Computed values

Mn2NbO3(PO4) (Cm)
functional: r²SCAN+U
n-type DOS effective mass: 9.0 m0
300 K effective density of conduction-band states N_C: 6.8e+20 per cm³
energy offset of the next same-spin conduction band: 0.00 eV
effective mass (holes): 4.3 m0
density-of-states mass m_d* for holes: 5.0 m0
N_v at 300 K: 2.8e+20 per cm³

Pd2AuBi2 (C2/m)
functional: r2SCAN
average volume per atom: 21.5 Å^3/atom

MgRhSn (P4/nmm)
functional: r2SCAN
⟨q_Bader⟩(Mg): 1.57 e
⟨q_Bader⟩(Rh): -1.19 e
⟨q_Bader⟩(Sn): -0.38 e

Eu2NiO4 (I4/mmm)
functional: r²SCAN+U
distance between the nearest nickel and oxygen atoms: 1.87 Å
distance between the nearest europium and oxygen atoms: 2.29 Å

Zr2FeRu (P4/mmm)
functional: r2SCAN
G-modulus: 75.4 GPa
E: 196 GPa
Poisson's ratio ν: 0.30
calculated density: 8.40 g cm⁻³
hydrostatic bulk modulus: 161 GPa
elastic anisotropy index Aᵁ: 0.64

KCON5 (P2_1/c)
functional: r²SCAN shifted to the HSE06 gap
refractive index (589 nm, 42° from c): 1.53
index of refraction for b-polarized light (589 nm): 2.25
real part of the refractive index at 589 nm with the electric field 47° off the a axis: 3.41

C21H13ClO (P-1)
functional: r²SCAN+rVV10
m_e*: 2.90 m0

Rb2Pm2NpS6 (C2/m)
functional: r²SCAN+rVV10
formation enthalpy: -2.05 eV atom⁻¹

RhRuF6 (P312)
functional: r2SCAN
θ_CW: -0.19 K

Ag2PbNpCl8 (P-1)
functional: r²SCAN+U
distance between the nearest silver and chlorine atoms: 2.49 Å
distance between the nearest neptunium and chlorine atoms: 2.60 Å
distance between the nearest lead and chlorine atoms: 2.84 Å

Sr2NpHfO6 (C2/m)
functional: r²SCAN shifted to the HSE06 gap
index of refraction for b-polarized light (589 nm): 1.97
real part of the refractive index at 589 nm with the electric field 16° off the a axis: 1.97
refractive index (589 nm, 19° from c): 1.99

SnTc2F8 (C2/m)
functional: r²SCAN+rVV10
n-type DOS effective mass: 41 m0
300 K effective density of conduction-band states N_C: 6.6e+21 per cm³
energy offset of the next same-spin conduction band: 0.00 eV
effective mass (holes): 1.2 m0
density-of-states mass m_d* for holes: 2.6 m0
N_v at 300 K: 1e+20 per cm³

Rb2PbPuBr8 (P2/m)
functional: r²SCAN+U
formation enthalpy: -1.57 eV atom⁻¹

Ga6Ge5 (R-3c)
functional: r2SCAN
electronic density of states at the Fermi level N(E_F): 0.003 per eV per atom

Na2CuHgBr6 (P1)
functional: r²SCAN+U+rVV10
formation energy relative to the convex hull: 53 meV atom⁻¹
calculated density: 4.68 g cm⁻³
formation energy E_f calculated with spin–orbit coupling (SOC): -0.961 eV atom⁻¹

CrIrF6 (R-3), Mössbauer hyperfine parameters of 193Ir
functional: r2SCAN
Ir isomer shift relative to Ir metal: -3.24 mm/s

Sm2UO6 (Immm)
functional: r2SCAN
electron m* (∥ a): 1.4 m0
conduction-band effective mass along b: 31 m0

Cs2SnW3O12 (C2)
functional: r2SCAN
hole effective mass along a direction 4° from [10−1]: 4.0 m0
hole effective mass along [010]: 7.5 m0
m_h at 24° to the (001) plane normal: 7.8 m0

K2YGaCl6 (R3)
functional: r²SCAN+rVV10
distance between the nearest yttrium and chlorine atoms: 2.63 Å
distance between the nearest gallium and chlorine atoms: 2.89 Å
distance between the nearest potassium and chlorine atoms: 3.08 Å

Rb2Cu2HfTe4 (C222)
functional: r²SCAN+rVV10
formation energy relative to the convex hull: 0.0 meV atom⁻¹
energy of cohesion: 3.81 eV atom⁻¹
calculated density: 5.87 g cm⁻³
formation energy E_f calculated with spin–orbit coupling (SOC): -0.845 eV atom⁻¹

Cs2BaPu2O7 (I4/mmm)
functional: r²SCAN+U
electric field gradient V_zz at Cs: 2.59 ×10²¹ V/m²
Cs-site field-gradient asymmetry parameter: 0.04
absolute value of the nuclear quadrupole coupling constant of cesium: 0.215 MHz
highest-frequency Cs NQR line: 0.046 MHz
electric field gradient V_zz at Ba: -2.22 ×10²¹ V/m²
Ba-site field-gradient asymmetry parameter: 0.04

LaBi3Mn8O20 (Pm)
functional: r²SCAN+U
conduction-band effective mass along b: 2.2 m0
electron m* (∥ a): 6.0 m0

Ni2ZnGa2 (P4/mbm)
functional: r2SCAN
L* (CIELAB colour): 81
CIELAB a*: -1
colour coordinate b*: 9
CIELAB chroma C*: 9

Na2YIO6 (P21/c)
functional: HSE06
theoretical E_g^dir: 4.67 eV
theoretical fundamental gap including spin–orbit effects: 4.68 eV
theoretical direct gap E_g,dir with spin-orbit coupling included: 4.68 eV